Computed values

According to DFT-r2SCAN, an O atom (bonded to 4 In; 3.49 Å from the defect) at interstitial H (charge -1; as a hydroxyl; nearest metals In at 2.6 Å, In at 2.6 Å, In at 3.2 Å, Ga at 3.2 Å and In at 3.3 Å) in amorphous oxide of In and Ga in the atomic ratio 3:1 (remark: not checked against measurements; a learned potential made the glass; it may ionize in a larger cell; metals trap two of the electrons, and in HSE06 such forms are almost never as stable as charge +1; without the cell's charged background, about 0.2 eV higher per unit of positive charge; with the core hole its sign may differ) has an initial-state O 1s binding-energy shift (relative to its element's mean in the defect-free film) of -0.11 eV and an initial-state O 1s binding-energy shift (relative to the same atom without the defect) of -0.03 eV.